## ordered AgAuTe0.5Se0.5 (space group Cmm2, no. 35)
rVV10 results
remark: doubtful: the cell and its end members may not have kept one structure
energy of mixing from Ag4TeSe and Au4TeSe in the P4mm structure: -33.03 meV/atom

## AuAg3TeSe (space group Cm, no. 8)
r2SCAN+D3(BJ) results
remark: doubtful: the cell and its end members may not have kept one structure
energy of mixing from Ag4TeSe and Au4TeSe in the P4mm structure: -19.66 meV/atom